Computed values

According to PBEsol ΔSCF on HSE06 geometries, a Si atom (bonded to 3 O at 1.60 to 1.61 Å and 1 F at 1.60 Å; bonded to the added F; 2.6 Å into the amorphous SiO2 from the interface at the Si face (0001) of 4H-SiC) at an O vacancy with added F (charge 0; spin moment 1 μB; 1.0 Å into the amorphous SiO2 from the interface at the Si face (0001) of 4H-SiC) in a stack of SiO₂/4H-SiC structure with polar interfaces (remark: atoms' shifts narrowly missed their lab check; one small model of the interface; the frozen core made Si's shifts 12% too large in test molecules; includes this model's interface dipole) has an initial-state part of ΔEB(Si 2p) w.r.t. the mean EB of interior sites in 4H-SiC with the defect absent of 1.42 eV and a final-state shift ΔE_final(Si 2p) vs. the mean line inside defect-free 4H-SiC of 1.40 eV.
According to PBEsol ΔSCF on HSE06 geometries, a Si atom (bonded to 1 H at 1.48 Å, 2 Si at 2.32 to 2.33 Å and 1 Ge at 2.38 Å; bonded to the added H; 1.6 Å into the Si0.75Ge0.25 from the Si0.75Ge0.25/SiO2 interface at the channel's upper face) at a Si vacancy with added 2 H (charge -1; spin moment 1 μB; 2.5 Å into the Si0.75Ge0.25 from the Si0.75Ge0.25/SiO2 interface at the channel's upper face) in a stack of HfO₂/SiO₂ on strained Si₀.₇₅Ge₀.₂₅(001) lattice-matched in plane to Si (remark: atoms' shifts narrowly missed their lab check; one small model of the interface; the alloy is an ordered stand-in; the frozen core made Si's shifts 12% too large in test molecules) has an initial-state Si 2p binding energy shift relative to the same atom in the defect-free structure of -0.47 eV and a ΔEB^final(Si 2p), screening term only, vs. the same atom without the defect of 0.17 eV.
At the PBEsol ΔSCF on HSE06 geometries level, a Si atom (bonded to 2 Si at 2.33 to 2.36 Å and 2 Ge at 2.39 to 2.43 Å; 3.9 Å from the defect's centre; 4.9 Å into the Si0.5Ge0.5 from the interface) at a Si vacancy (charge -1; spin moment 1 μB; 7.7 Å into the Si0.5Ge0.5 from the interface) in a stack of epi-Si₀.₅Ge₀.₅ on (001) Si with no strain relaxation (remark: atoms' shifts narrowly missed their lab check; one small model of the interface; the frozen core made Si's shifts 12% too large in test molecules) shows an initial-state Si 2p CLS vs. the mean line of the defect-free Si₀.₅Ge₀.₅ interior of -0.26 eV and a Si 2p core-level shift due to final-state screening, measured from the interior average of the Si₀.₅Ge₀.₅ with the defect absent of -0.09 eV.